Computed values

LDA predicts that In4Ag3 in I4/mmm, #139 (-3% biaxial strain in the (001) plane) has a strain perpendicular to the (001) plane of 3.472 %.

PBE predicts that Sr2GaTaO6 in I4/m (+1% biaxial strain in the (001) plane) has a strain perpendicular to the (001) plane of -0.860 %.